Computed values

Compound & Case & Functional & Remark & log10 of the site-normalized forward rate constant in s⁻¹ at unit coverages, 200 °C & log10 of the site-normalized forward rate constant in s⁻¹ at unit coverages, 300 °C & log10 of the site-normalized forward rate constant in s⁻¹ at unit coverages, 400 °C \\
\hline
reaction Ir(C2H4)2(acac)* + H* → Ir(C2H4)2* + Hacac* on Ir(100) & Hacac: acetylacetone (enol), acac: acetylacetonate & harmonic transition-state theory on RPBE//rev-vdW-DF2 & the saddle is only one stage's, and another may be higher; DFT didn't follow the whole path; an earlier saddle may be higher & 2.8 & 4.6 & 5.9 \\